Simulation summary

When CsMnTe2 (C2/m) is calculated with r2SCAN+rVV10, the energy separation to the next valence band of the same spin is 0.28 eV.